Computed values

Sc4Ru2PdGa (R-3m), (11-20) surface, 4.5 Å film by PET-OMAD-S (machine-learned potential) -> E_surf 1.4 J/m²
monoclinic V₆C₅(110) surface (C2/m), 8.4 Å thick layer by hybrid DFT (HSE06) -> WF 3.3 eV
Mg₃PdZn, (110)-oriented film, around 9 Å in thickness, indices relative to the ordered structure's axes, outermost Mg exchanged for In by mBEEF -> near-Fermi-level density of states (DOS, window half-width ≈ 0.2 eV) 0.357 states/eV per atom
TiBr₂ (C2/m), freestanding sheet, 4-layer by TASK -> calculated energy band gap 0.3 eV
Sc₂BiO₂(101) surface (I4/mmm), 7.0 Å thick layer by MS-B86bl (remark: doubtful: it includes the strain energy of another functional's geometry) -> E_surf 0.9 J/m²
Nb3SiN (Cmcm), (110) surface, 12.5 Å film by r2SCAN+rVV10+SOC -> near-Fermi-level density of states (DOS, window half-width ≈ 0.2 eV) 0.543 states/eV per atom
PrCu₂Sn₂ (P4/nmm) by hybrid DFT (HSE06) -> near-Fermi-level density of states (DOS, window half-width ≈ 0.2 eV) 0.259 states/eV per atom, electron spin polarization in an energy window around E_F 0.84 %, largest on-site spin moment 2.033 Bohr magnetons
Sr₃PdSn₃Bi₂(101̄0) surface (P6̄2m), 7.1 Å thick layer by MACE-MPA-0 (machine-learned potential) -> E_surf 0.4 J/m²
In₂GaTeSe₂, freestanding sheet by HSEsol (remark: doubtful) -> EA 3.9 eV
AuCu₅(010) surface (Cmmm), 11.0 Å thick layer by DFT (PBEsol) -> E_surf 1.9 J/m²
WMoS₂Se₂ (C2/m), freestanding sheet, 3-layer by HSE06+D3 (remark: doubtful) -> E_vac − E_VBM 5.1 eV
V₂Ru₃Ge₂(112̄0) surface (R3m), 10.4 Å thick layer by r2SCAN+SOC (remark: doubtful: it includes the strain energy of another functional's geometry) -> E_surf 2.3 J/m²
Zr3NbC2N2 (P-6m2) by DFT (PBEsol) -> c33 539.7 GPa, c44 136.4 GPa, Poisson's ratio (Hill) 0.249, isotropic aggregate V_P 8.065 km/s, polycrystalline transverse sound velocity 4.665 km/s, θ_D from elastic constants 677.3 K
Ti2Zn3Al3 (Pmmm), neutral Zn vacancy (next to 6 Al, 4 Ti and 2 Zn), 32-atom cell by DFT (r2SCAN) (remark: doubtful: the average over energy may be far from the value at the Fermi level itself, and can even change the other way) -> near-Fermi-level density of states (DOS, window half-width ≈ 0.4 eV) 0.382 states/eV per atom
Ca₂LaAg₂Ge₂(112̄0) surface (R3̄m), 4.6 Å thick layer by r2SCAN+SOC -> WF 3.1 eV
Cu2Al3 (P-3m1), As substituting for Cu, 1 in 12 by optB88-vdW -> near-Fermi-level density of states (DOS, window half-width ≈ 0.4 eV) 0.288 states/eV per atom
Ga₂Al₃InN₆ (P1) by evGW@r2SCAN -> median optical transition energy 9.666 eV
NiPo (P6₃/mmc) by PET-MAD-S 1.6 (machine-learned potential) -> lowest ω_opt(Γ) (< 0 if imaginary) 95.77 cm-1
BaLaAgS₃ (P2₁/m), neutral La vacancy, pure-element reservoirs, 24-atom supercell by r2SCAN+D3(BJ) -> defect formation enthalpy ΔH_f 9.1 eV
In₆Ga₂Bi(110) surface (C2/m), 8.5 Å thick layer by WC -> WF 3.8 eV
InSb₃S₆ (Cmc2₁), freestanding sheet, 2-layer by DFT-LDA -> hole effective mass (harmonic mean over directions) 1.210 m0
Sr₂Sb₂O₇ weberite, neutral O vacancy (site 1 of 3), pure-element reservoirs, 44-atom supercell by DFT (PBEsol) -> defect formation enthalpy ΔH_f 3.9 eV
MgB₂GeO₆ (R3̄) by DFT (r2SCAN) -> unit cell dimension a 4.573 angstrom, unit-cell parameter c 14.40 angstrom
Fe2Ir5Ni2, (001) film, about 11 Å thick (on the ordered crystal's own axes), with Ru for the outermost Fe by DFT (PBEsol) -> near-Fermi-level density of states (DOS, window half-width ≈ 0.2 eV) 1.282 states/eV per atom, electron spin polarization in an energy window around E_F 1.54 %, largest on-site spin moment 2.380 Bohr magnetons